C10H22Cl2N2O4 (P-1) / r2SCAN+rVV10 shifted to the HSE06 gap / principal refractive index at 589 nm (axis inclined 48° to c): 1.52 / principal refractive index at 589 nm (axis inclined 43° to c): 1.58 / index of refraction at 589 nm along a principal axis tilted 22° from a: 1.66
Sc4SiCBi (Cmcm, No. 63) / DFT-r2SCAN / Bader partial charge averaged over Sc sites: 1.55 e / Bader partial charge averaged over Si sites: -2.14 e / Bader partial charge averaged over C sites: -2.28 e / Bader partial charge averaged over Bi sites: -1.78 e
Ir2ZrAl (I4/mmm, No. 139) / DFT-r2SCAN / magnitude of C_Q(Al): 1.56 MHz / highest zero-field quadrupole resonance frequency of the Al nuclei: 0.467 MHz
Ca2Pt (P-62m) / DFT-r2SCAN / plasma frequency ω_p: 2.40 eV / Fermi velocity v_F (rms): 3.86 ×10⁵ m/s / ρλ: 35.8 ×10⁻¹⁶ Ω m² / minimum plasma frequency: 2.36 eV / ω_p,max: 2.46 eV / resistivity × MFP along the best axis: 33.4 ×10⁻¹⁶ Ω m²
C10H14O4Pd (P2_1/c, No. 14) / r2SCAN+rVV10 / minimum H–C interatomic distance: 1.08 angstrom / minimum C–O interatomic distance: 1.28 angstrom / minimum Pd–O interatomic distance: 1.99 angstrom
ordered Zr2Ga0.5Al0.5 (P4/mcc, No. 124) / DFT-r2SCAN / atomic volume: 20.7 Å³/atom
SrMoON2 (Pmc2_1, No. 26) / DFT-r2SCAN / convex hull distance ΔE_hull: 29 meV per atom / cohesive energy per atom: 5.41 eV atom⁻¹ / volumetric mass density: 5.53 g/cm³
RbY2InSe4 (P-6m2, No. 187) / r2SCAN+rVV10 / incompressibility: 42 GPa